Simulation summary

RPBE//rev-vdW-DF2 gives the reaction Mo((CH3)3CN)2(N(CH3)2)2* → Mo((CH3)3CN)2(CH3NCH2)(N(CH3)2)* + H* on Mo(110) precovered with 9.1 H per nm² (supercell area of 1.75 nm²) (remark: the reactant is unbound in this method, so this means little) a forward barrier Ea,fwd, referenced to the adsorbed reactant of 0.46 eV.

rev-vdW-DF2 predicts that Ru(tmm)(CO)2* → Ru(CO)2* + tmm* on the Ru(10-15) surface (tmm: trimethylenemethane) (remark: this method missed its lab check; the saddle is mainly another motion than the bond's breaking) has a forward barrier Ea,fwd, referenced to the adsorbed reactant of 0.28 eV.